Simulation summary

Formula, Space group, Functional, Result
orthorhombic Y₆Fe₂In, Immm, r2SCAN, Fermi-level DOS projected onto Y 4d orbitals (per eV per Y atom) 0.71; Fermi-level DOS projected onto Fe 3d orbitals (per eV per Fe atom) 0.55; Fermi-level DOS projected onto In 5s orbitals (per eV per In atom) 0.031; Fermi-level DOS projected onto In 5p orbitals (per eV per In atom) 0.29
La6Ge3TeSe2, C2/m, r2SCAN+rVV10, Fermi-level DOS projected onto Se 4p orbitals (per eV per Se atom) 0.036
orthorhombic Sr₂InGeS₅, Cmc2₁, r2SCAN, Fermi-level DOS projected onto Sr 4d orbitals (per eV per Sr atom) 0.019; Fermi-level DOS projected onto In 5s orbitals (per eV per In atom) 0.10; Fermi-level DOS projected onto In 5p orbitals (per eV per In atom) 0.010; Fermi-level DOS projected onto Ge 4s orbitals (per eV per Ge atom) 0.091; Fermi-level DOS projected onto Ge 4p orbitals (per eV per Ge atom) 0.055; Fermi-level DOS projected onto S 3p orbitals (per eV per S atom) 0.036
monoclinic Co₂Ni₄Zn, C2/m, r2SCAN, Fermi-level DOS projected onto Co 3d orbitals (per eV per Co atom) 0.76; Fermi-level DOS projected onto Ni 3d orbitals (per eV per Ni atom) 0.84; Fermi-level DOS projected onto Zn 3d orbitals (per eV per Zn atom) 0.019
orthorhombic Ru₄Al₃Ge, Pmmm, r2SCAN, Fermi-level DOS projected onto Ru 4d orbitals (per eV per Ru atom) 1.16; Fermi-level DOS projected onto Al 3p orbitals (per eV per Al atom) 0.13; Fermi-level DOS projected onto Ge 4s orbitals (per eV per Ge atom) 0.008; Fermi-level DOS projected onto Ge 4p orbitals (per eV per Ge atom) 0.12
Sr2MgPd3Al4, P-4m2, r2SCAN, Fermi-level DOS projected onto Sr 4d orbitals (per eV per Sr atom) 0.67; Fermi-level DOS projected onto Pd 4d orbitals (per eV per Pd atom) 0.25; Fermi-level DOS projected onto Al 3p orbitals (per eV per Al atom) 0.84
cubic Cu₃WSe₄, P4̄3m, r2SCAN, Fermi-level DOS projected onto Cu 3d orbitals (per eV per Cu atom) 0.20; Fermi-level DOS projected onto W 5d orbitals (per eV per W atom) 2.05; Fermi-level DOS projected onto Se 4p orbitals (per eV per Se atom) 0.36
cubic Y₂Pd₆Si, Fm3̄m, r2SCAN, Fermi-level DOS projected onto Y 4d orbitals (per eV per Y atom) 0.23; Fermi-level DOS projected onto Pd 4d orbitals (per eV per Pd atom) 0.25; Fermi-level DOS projected onto Si 3p orbitals (per eV per Si atom) 0.63
orthorhombic CaCoSn₂, Cmcm, r2SCAN, Fermi-level DOS projected onto Ca 3d orbitals (per eV per Ca atom) 0.22; Fermi-level DOS projected onto Co 3d orbitals (per eV per Co atom) 0.75; Fermi-level DOS projected onto Sn 5s orbitals (per eV per Sn atom) 0.023; Fermi-level DOS projected onto Sn 5p orbitals (per eV per Sn atom) 0.24
trigonal Sc₇Mg₂, P3̄1m, r2SCAN, Fermi-level DOS projected onto Sc 3d orbitals (per eV per Sc atom) 0.95
orthorhombic Mg₃AgGa₄, Immm, r2SCAN, Fermi-level DOS projected onto Ag 4d orbitals (per eV per Ag atom) 0.051; Fermi-level DOS projected onto Ga 4s orbitals (per eV per Ga atom) 0.081; Fermi-level DOS projected onto Ga 4p orbitals (per eV per Ga atom) 0.38
triclinic Mg₄GaSn₂, P1, r2SCAN, Fermi-level DOS projected onto Ga 4s orbitals (per eV per Ga atom) 0.039; Fermi-level DOS projected onto Ga 4p orbitals (per eV per Ga atom) 0.55; Fermi-level DOS projected onto Sn 5s orbitals (per eV per Sn atom) 0.046; Fermi-level DOS projected onto Sn 5p orbitals (per eV per Sn atom) 0.47
orthorhombic LaCoGa, Pnma, r2SCAN, Fermi-level DOS projected onto La 5d orbitals (per eV per La atom) 0.53; Fermi-level DOS projected onto La 4f orbitals (per eV per La atom) 0.083; Fermi-level DOS projected onto Co 3d orbitals (per eV per Co atom) 0.64; Fermi-level DOS projected onto Ga 4s orbitals (per eV per Ga atom) 0.019; Fermi-level DOS projected onto Ga 4p orbitals (per eV per Ga atom) 0.38
tetragonal Ca₇Mg, I4/mmm, r2SCAN, Fermi-level DOS projected onto Ca 3d orbitals (per eV per Ca atom) 0.85
tetragonal CaPtGaAl₂, I4mm, r2SCAN, Fermi-level DOS projected onto Ca 3d orbitals (per eV per Ca atom) 0.31; Fermi-level DOS projected onto Pt 5d orbitals (per eV per Pt atom) 0.21; Fermi-level DOS projected onto Ga 4s orbitals (per eV per Ga atom) 0.035; Fermi-level DOS projected onto Ga 4p orbitals (per eV per Ga atom) 0.43; Fermi-level DOS projected onto Al 3p orbitals (per eV per Al atom) 0.31
tetragonal PrB₂C₂, P4/mbm, r2SCAN, Fermi-level DOS projected onto Pr 5d orbitals (per eV per Pr atom) 0.55; Fermi-level DOS projected onto B 2p orbitals (per eV per B atom) 0.11; Fermi-level DOS projected onto C 2p orbitals (per eV per C atom) 0.064
monoclinic La₆Bi₂SbTe₃, C2/m, r2SCAN+rVV10, Fermi-level DOS projected onto Te 5s orbitals (per eV per Te atom) 0.004; Fermi-level DOS projected onto Te 5p orbitals (per eV per Te atom) 0.058
tetragonal Y₂CrZnC, P4/mmm, r2SCAN, Fermi-level DOS projected onto Y 4d orbitals (per eV per Y atom) 0.42; Fermi-level DOS projected onto Cr 3d orbitals (per eV per Cr atom) 0.28; Fermi-level DOS projected onto Zn 3d orbitals (per eV per Zn atom) 0.008; Fermi-level DOS projected onto C 2p orbitals (per eV per C atom) 0.060
hexagonal Hf₄AlC₂Bi, P6̄m2, r2SCAN, Fermi-level DOS projected onto Hf 5d orbitals (per eV per Hf atom) 0.35; Fermi-level DOS projected onto Al 3p orbitals (per eV per Al atom) 0.12; Fermi-level DOS projected onto C 2p orbitals (per eV per C atom) 0.040; Fermi-level DOS projected onto Bi 6s orbitals (per eV per Bi atom) 0.019; Fermi-level DOS projected onto Bi 6p orbitals (per eV per Bi atom) 0.36
tetragonal CaNiZnSi₂, I4̄m2, r2SCAN, Fermi-level DOS projected onto Ca 3d orbitals (per eV per Ca atom) 0.26; Fermi-level DOS projected onto Ni 3d orbitals (per eV per Ni atom) 0.57; Fermi-level DOS projected onto Zn 3d orbitals (per eV per Zn atom) 0.018; Fermi-level DOS projected onto Si 3p orbitals (per eV per Si atom) 0.32
Ni5IrTe12, C2/m, r2SCAN+rVV10, Fermi-level DOS projected onto Ni 3d orbitals (per eV per Ni atom) 0.43; Fermi-level DOS projected onto Ir 5d orbitals (per eV per Ir atom) 0.27; Fermi-level DOS projected onto Te 5s orbitals (per eV per Te atom) 0.015; Fermi-level DOS projected onto Te 5p orbitals (per eV per Te atom) 0.45
orthorhombic Sc₃Cu₃Zn₈, Immm, r2SCAN, Fermi-level DOS projected onto Sc 3d orbitals (per eV per Sc atom) 1.40; Fermi-level DOS projected onto Cu 3d orbitals (per eV per Cu atom) 0.13; Fermi-level DOS projected onto Zn 3d orbitals (per eV per Zn atom) 0.012
orthorhombic SrMg₂Rh, Cmcm, r2SCAN, Fermi-level DOS projected onto Sr 4d orbitals (per eV per Sr atom) 0.57; Fermi-level DOS projected onto Rh 4d orbitals (per eV per Rh atom) 0.40
hexagonal Sr₄Zn₂AlSi₅, P6̄m2, r2SCAN, Fermi-level DOS projected onto Sr 4d orbitals (per eV per Sr atom) 0.40; Fermi-level DOS projected onto Zn 3d orbitals (per eV per Zn atom) 0.013; Fermi-level DOS projected onto Al 3p orbitals (per eV per Al atom) 0.27; Fermi-level DOS projected onto Si 3p orbitals (per eV per Si atom) 0.30
orthorhombic FeIrPt₂, Cmmm, r2SCAN, Fermi-level DOS projected onto Fe 3d orbitals (per eV per Fe atom) 0.77; Fermi-level DOS projected onto Ir 5d orbitals (per eV per Ir atom) 1.01; Fermi-level DOS projected onto Pt 5d orbitals (per eV per Pt atom) 0.52
tetragonal Sr₂Pt₄Zn₃Si, P4̄m2, r2SCAN, Fermi-level DOS projected onto Sr 4d orbitals (per eV per Sr atom) 0.45; Fermi-level DOS projected onto Pt 5d orbitals (per eV per Pt atom) 0.25; Fermi-level DOS projected onto Zn 3d orbitals (per eV per Zn atom) 0.009; Fermi-level DOS projected onto Si 3p orbitals (per eV per Si atom) 0.83
monoclinic Y₆BSe₅, C2/m, r2SCAN, Fermi-level DOS projected onto Y 4d orbitals (per eV per Y atom) 0.65; Fermi-level DOS projected onto B 2p orbitals (per eV per B atom) 0.10; Fermi-level DOS projected onto Se 4p orbitals (per eV per Se atom) 0.062
Sc2Cu4Be3, Fmmm, r2SCAN, Fermi-level DOS projected onto Sc 3d orbitals (per eV per Sc atom) 0.89; Fermi-level DOS projected onto Cu 3d orbitals (per eV per Cu atom) 0.13
Hf4CuGe4, C2/m, r2SCAN, Fermi-level DOS projected onto Hf 5d orbitals (per eV per Hf atom) 0.60; Fermi-level DOS projected onto Cu 3d orbitals (per eV per Cu atom) 0.15; Fermi-level DOS projected onto Ge 4s orbitals (per eV per Ge atom) 0.013; Fermi-level DOS projected onto Ge 4p orbitals (per eV per Ge atom) 0.11
TbNiGe, Pnma, r2SCAN, Fermi-level DOS projected onto Tb 5d orbitals (per eV per Tb atom) 0.52; Fermi-level DOS projected onto Ni 3d orbitals (per eV per Ni atom) 0.67; Fermi-level DOS projected onto Ge 4s orbitals (per eV per Ge atom) 0.021; Fermi-level DOS projected onto Ge 4p orbitals (per eV per Ge atom) 0.45
orthorhombic HfCuSi, Pnma, r2SCAN, Fermi-level DOS projected onto Hf 5d orbitals (per eV per Hf atom) 0.80; Fermi-level DOS projected onto Cu 3d orbitals (per eV per Cu atom) 0.11; Fermi-level DOS projected onto Si 3p orbitals (per eV per Si atom) 0.11
orthorhombic Nb₂Ru₃Zn, Cmmm, r2SCAN, Fermi-level DOS projected onto Nb 4d orbitals (per eV per Nb atom) 0.28; Fermi-level DOS projected onto Ru 4d orbitals (per eV per Ru atom) 0.18; Fermi-level DOS projected onto Zn 3d orbitals (per eV per Zn atom) 0.010